DFT results

We ran GGA-PBEsol on Al$_{2}$Ga$_{2}$As$_{3}$Sb (Amm2) and found that its longitudinal wave velocity of the polycrystalline aggregate is 4.977 km/s, its v$_{t}$ (polycrystal) is 2.842 km/s and its Debye temperature from elastic wave velocities is 324.9 K. When Ca$_{8}$Cd$_{3}$Ag (P422) is calculated with GGA-PBEsol, the formation enthalpy is -0.23 eV atom⁻¹. We ran GGA-PBEsol on Cd7Sn3 (C2/m) and found that its lowest optical phonon frequency at Γ (imaginary shown as negative) is 31.98 cm⁻¹. We ran r²SCAN on Hf2GeN (P63/mmc) (+1.2% biaxial strain in the (0001) plane) and found that its lowest optical phonon frequency at Γ (imaginary shown as negative) is 65.14 cm⁻¹. When SrAu$_{2}$Al$_{3}$ (P6/mmm) is calculated with optB88-vdW, the DOS near E$_{F}$ (about ±0.2 eV) is 0.335 states/eV per atom. We ran r²SCAN on Cr$_{2}$PdNi$_{3}$P$_{3}$ (Amm2) and found that its DOS near E$_{F}$ (about ±0.4 eV) is 0.471 states/eV per atom, its spin polarization around the Fermi energy is -13.89 %, its Γ-point frequency of the computational cell's topmost phonon branch is 375.2 cm⁻¹, its largest on-site spin moment is 2.841 μ_B and its energy of mixing ΔE$_{mix}$ (reference states: PdNiP and CrNiP, both in space group P$\bar{6}$2m) is -3.649 meV/atom. When CSi$_{5}$ (I$\bar{4}$m2) is calculated with r²SCAN (remark: metallic, and in good metals electrons carry most of the heat; the lattice part leaves out scattering by electrons, so may be too high), the lowest optical phonon frequency at Γ (imaginary shown as negative) is 141.2 cm⁻¹, the isotropic average of the lattice thermal conductivity tensor at 300 K is 46.54 W/(m·K), the lattice thermal conductivity perpendicular to the c axis at 300 K is 51.01 W/(m·K) and the κ$_{l}$,avg (300 K, no isotope scattering) is 48.09 W/(m·K). When MgAuCuGa (F$\bar{4}$3m) is calculated with revTPSS, the DOS near E$_{F}$ (about ±0.2 eV) is 0.218 states/eV per atom and the Fermi-surface average of v$_{F}$ is 12.65 10⁵ m/s.